Crystal, Symmetry, Case, Method, Result, experiment
rhombohedral Y3Al4Si5, R-3m, -, r²SCAN, mass density 3.41 g/cm³; E_hull (compound itself excluded from the hull) 27 meV atom⁻¹; atomization energy per atom 4.65 eV per atom; density of states at the Fermi energy 0.19 per eV per atom, -
monoclinic Sc2O2(SeO3), P21/c, -, r²SCAN, mass density 3.84 g/cm³; E_hull (compound itself excluded from the hull) -14 meV atom⁻¹; atomization energy per atom 5.85 eV per atom, -
tetragonal Ta3Co2Ga2, I4/mmm, -, r²SCAN, mass density 12.54 g/cm³; E_hull (compound itself excluded from the hull) 272 meV atom⁻¹; atomization energy per atom 5.65 eV per atom; density of states at the Fermi energy 0.51 per eV per atom, -
monoclinic SnRuTe, P21/c, -, r2SCAN+rVV10, mass density 8.89 g/cm³; E_hull (compound itself excluded from the hull) 23 meV atom⁻¹; atomization energy per atom 4.50 eV per atom, -
tetragonal GaSnBi2, I-42d, -, r2SCAN+rVV10, mass density 6.85 g/cm³; E_hull (compound itself excluded from the hull) 172 meV atom⁻¹; atomization energy per atom 2.73 eV per atom; density of states at the Fermi energy 0.53 per eV per atom, -
cubic Ni6GaO8, Fm-3m, -, r²SCAN, mass density 6.46 g/cm³; E_hull (compound itself excluded from the hull) 79 meV atom⁻¹; atomization energy per atom 4.79 eV per atom; density of states at the Fermi energy 0.51 per eV per atom, -
orthorhombic Ca6FeCrN6, Amm2, -, r²SCAN, mass density 3.35 g/cm³; E_hull (compound itself excluded from the hull) 17 meV atom⁻¹; atomization energy per atom 4.53 eV per atom, -
ThCu4Au, F-43m, -, r²SCAN, mass density 12.08 g/cm³; E_hull (compound itself excluded from the hull) -8 meV atom⁻¹; atomization energy per atom 4.44 eV per atom; density of states at the Fermi energy 0.51 per eV per atom, -
Cu2Si2O5, Ccc2, -, r2SCAN+U+rVV10, mass density 3.30 g/cm³, -
tetragonal Na2Ni2N, P4/mmm, -, r²SCAN, mass density 4.44 g/cm³; E_hull (compound itself excluded from the hull) 230 meV atom⁻¹; atomization energy per atom 3.16 eV per atom; density of states at the Fermi energy 0.42 per eV per atom, -
orthorhombic ZnUO4 (zinc monouranate), Pbcn, -, r²SCAN, mass density 8.14 g/cm³; E_hull (compound itself excluded from the hull) 18 meV atom⁻¹; atomization energy per atom 5.74 eV per atom, -
trigonal ordered PdTe1.5Se0.5, P-3m1, -, r²SCAN, mass density 7.83 g/cm³; E_hull (compound itself excluded from the hull) 21 meV atom⁻¹; atomization energy per atom 3.23 eV per atom; density of states at the Fermi energy 0.43 per eV per atom, -
rhombohedral GaAlSeS, R3m, -, r²SCAN, mass density 3.58 g/cm³; E_hull (compound itself excluded from the hull) 50 meV atom⁻¹; atomization energy per atom 3.83 eV per atom, -
trigonal Zr2Ta2In2C3, P-3m1, -, r²SCAN, mass density 9.62 g/cm³; E_hull (compound itself excluded from the hull) 73 meV atom⁻¹; atomization energy per atom 6.74 eV per atom; density of states at the Fermi energy 0.62 per eV per atom, -
cubic Zn8P12ON24, P-43m, -, r²SCAN, mass density 4.01 g/cm³; E_hull (compound itself excluded from the hull) 27 meV atom⁻¹; atomization energy per atom 4.37 eV per atom, -
monoclinic Hf3Zr3O10Se2, Pc, -, r2SCAN+rVV10, mass density 8.20 g/cm³; E_hull (compound itself excluded from the hull) 32 meV atom⁻¹; atomization energy per atom 7.42 eV per atom, -
Y4O4(O2)F2, C2/m, -, r²SCAN, mass density 5.22 g/cm³; atomization energy per atom 6.66 eV per atom, -
LuScSb2, P-3m1, -, r2SCAN+rVV10, mass density 7.10 g/cm³; E_hull (compound itself excluded from the hull) 27 meV atom⁻¹; atomization energy per atom 4.73 eV per atom; density of states at the Fermi energy 0.15 per eV per atom, -
CdIn2Zr2S8, Imm2, -, r²SCAN, mass density 4.17 g/cm³; E_hull (compound itself excluded from the hull) 51 meV atom⁻¹; atomization energy per atom 4.36 eV per atom, -
monoclinic Nb6C5, C2/m, -, r²SCAN, mass density 7.66 g/cm³; E_hull (compound itself excluded from the hull) 63 meV atom⁻¹; atomization energy per atom 7.61 eV per atom; density of states at the Fermi energy 0.39 per eV per atom, -
cubic BaHgS2, Pa-3, -, r2SCAN+rVV10, mass density 5.66 g/cm³; E_hull (compound itself excluded from the hull) 45 meV atom⁻¹; atomization energy per atom 3.64 eV per atom, BaHgS2 (Pmc21): density 5.92 g/cm³ (measured density)
PtPb, P63/mmc, -, DFT-LDA, mass density 15.65 g/cm³; density of states at the Fermi energy 0.48 per eV per atom, -
trigonal Zr3Ta6C8, P-31m, without spin polarization, r²SCAN, mass density 11.52 g/cm³; atomization energy per atom 8.25 eV per atom; density of states at the Fermi energy 0.174 per eV per atom, -
Hf2Zr5InC6Bi, P3m1, -, r²SCAN, mass density 8.73 g/cm³; atomization energy per atom 6.98 eV per atom; density of states at the Fermi energy 0.284 per eV per atom, -
CaOs2Ge2, I4/mmm, -, r²SCAN, mass density 10.40 g/cm³; atomization energy per atom 5.50 eV per atom; density of states at the Fermi energy 0.51 per eV per atom, -
monoclinic GeTeSe, Cc, -, r2SCAN+rVV10, mass density 5.04 g/cm³; E_hull (compound itself excluded from the hull) 22 meV atom⁻¹; atomization energy per atom 3.24 eV per atom, GeTeSe (α): density 5.6 g/cm³
monoclinic V2W4O17, C2/m, -, r²SCAN, mass density 5.97 g/cm³; E_hull (compound itself excluded from the hull) 21 meV atom⁻¹; atomization energy per atom 6.23 eV per atom, -
monoclinic LiInSi2N4, Pc, -, r²SCAN, mass density 4.48 g/cm³; E_hull (compound itself excluded from the hull) -4 meV atom⁻¹; atomization energy per atom 5.08 eV per atom, -
Ba8Sr8Ca7GdMo8O47N, P1, -, r²SCAN, mass density 5.45 g/cm³; E_hull (compound itself excluded from the hull) 19 meV atom⁻¹, -
monoclinic AgBi2Te4, C2/m, -, r2SCAN+rVV10, mass density 7.77 g/cm³; E_hull (compound itself excluded from the hull) 47 meV atom⁻¹; density of states at the Fermi energy 0.43 per eV per atom, -
cubic MnOs, Pm-3m, -, r²SCAN, mass density 15.13 g/cm³; atomization energy per atom 5.73 eV per atom; density of states at the Fermi energy 0.431 per eV per atom, -
monoclinic Cs2K2MgIn2As4, C2/m, -, r2SCAN+rVV10, mass density 4.13 g/cm³; E_hull (compound itself excluded from the hull) 6 meV atom⁻¹; atomization energy per atom 2.74 eV per atom, -